LuZrPd6 (space group Fm-3m) (spin-orbit: if heavy) was studied in the bands' velocities (r2SCAN, with PBEsol's spin-orbit correction), where its plasma energy ħω_p (r2SCAN) equals 4.09 eV.
Within the bands' velocities (r2SCAN, with PBEsol's spin-orbit correction), Lu3Pd7Au2 (space group P4/mmm) (spin-orbit: if heavy) is found to have a plasma energy ħω_p (r2SCAN) of 3.75 eV.
Within the bands' velocities (r2SCAN, with PBEsol's spin-orbit correction), Th$_3$Ni$_4$Ge$_4$ (space group Immm, no. 71) is found to have a plasma energy ħω_p (r2SCAN) of 2.85 eV.
Within r2SCAN, Sc$_6$GeSe$_5$ (space group C2/m, no. 12) is found to have a plasma energy ħω_p (r2SCAN) of 4.13 eV, an electrical resistivity of a square nanowire 8 nm wide at 300 K (r2SCAN) of 50.2 μΩ-cm, a r2SCAN electron-phonon resistivity at 77 K in the Ziman approximation of 4.11 μΩ-cm, a τ$_{Drude}$ (300 K, r2SCAN) of 9.7 fs, a temperature coefficient of the phonon-limited resistivity at 300 K in r2SCAN of 0.368 % per K and a resistivity ratio of the least conductive to the most conductive direction at the r2SCAN level of 1.18.
LiC$_6$ (space group P6$_3$/mmc, no. 194) was studied in r2SCAN, where its plasma energy ħω_p (r2SCAN) equals 5.91 eV, its electrical resistivity of a square nanowire 8 nm wide at 300 K (r2SCAN) equals 11.4 μΩ-cm, its r2SCAN electron-phonon resistivity at 77 K in the Ziman approximation equals 0.26 μΩ-cm, its τ$_{Drude}$ (300 K, r2SCAN) equals 36.1 fs, its temperature coefficient of the phonon-limited resistivity at 300 K in r2SCAN equals 0.635 % per K and its resistivity ratio of the least conductive to the most conductive direction at the r2SCAN level equals 7.94. Experiment gives LiC6 (P6/mmm) a plasma energy of 5.5 eV (in the basal plane, optical reflectance).
YHfTaB$_6$ (space group P6mm, no. 183) (spin-orbit: if heavy) was studied in the bands' velocities (r2SCAN, with PBEsol's spin-orbit correction), where its plasma energy ħω_p (r2SCAN) equals 3.75 eV.
Within the bands' velocities (r2SCAN, with PBEsol's spin-orbit correction), HfZrRu$_2$ (space group Fm$\bar{3}$m, no. 225) (spin-orbit: if heavy) is found to have a plasma energy ħω_p (r2SCAN) of 4.09 eV.
Ca3TlN (space group Pm-3m) (spin-orbit: if heavy) was studied in the bands' velocities (r2SCAN, with PBEsol's spin-orbit correction), where its plasma energy ħω_p (r2SCAN) equals 3.01 eV.